Simulation summary

crystal	space group	functional	calculated band-gap energy [eV]
MnVSe2	P4/mmm	HSE06	2.40